Task: estimate the optB88-vdW//rev-vdW-DF2 result for the CH(SiCl)CHCHCHCH ring adsorbed on Co/Si-terminated CoSi₂(110) (remark: the same calculation in rev-vdW-DF2 missed its lab check).
Answer: formation energy referenced to gas-phase HCl, SiH₄, CH₄ and H₂ 3.57 eV